r²SCAN+rVV10 gives PbGa2Br4 (Cmmm) a ρ_calc of 4.74 g/cm³, a formation energy with respect to competing phases of 124 meV/atom and a cohesive energy per atom of 2.85 eV atom⁻¹.

r²SCAN gives Be₁₅Ni₂Ta₂ (No. 166) a magnetic moment per atom of 0.00 μ_B/atom.